Compound & Symmetry & Case & Theory & Result \\
\hline
AlBN2 & Pc & +1.5% uniaxial strain along [001] & DD-r²SCANH & calculated smallest direct gap 5.194 eV \\
Ga2O11Si3Sn & P1 & - & MS1 & calculated band gap Eg 2.93 eV \\